First-principles data

ordered Ta0.75Nb0.25W2 in #156, neutral niobium-on-tantalum antisite (next to 8 W), 36-site supercell by DFT-r2SCAN -> density of states within about 0.4 eV of the Fermi level 0.482 states/eV per atom
PtPd5Cr2 in #139 by DFT-r2SCAN (remark: not the ground state) -> bulk modulus 172 GPa
In4AlP4Sb in I-4m2, (100) surface, 8.4 Å film by DFT-HSE06 -> ionization potential 4.97 eV
GeSi7 in Pmma, neutral Si-on-Ge antisite, 32-atom cell, Si-rich by DFT-r2SCAN -> defect formation energy 0.03 eV
Zn3TeSe2 in I212121 by DFT-r2SCAN -> median energy of the optical transitions 4.521 eV, energy of mixing from ZnTe and ZnSe in the P6422 structure 21.88 meV/atom
In4Rh2Ir, (10-11)-oriented film, roughly 8 angstroms thick, using the ordered phase's crystallographic axes, outermost indium atoms replaced by lead by DFT-PBEsol -> mean distance to the nearest neighbour 2.655 Å, height between the outermost atoms 7.310 Å, distance from a replaced site to the nearest atom of the rest of the film 2.680 Å
In2Ag4YCe in #123 by DFT-PBEsol -> net moment 0.08 μB per atom
Cd3HgS4 in Amm2 by Stillinger-Weber (force field) -> bulk modulus 63 GPa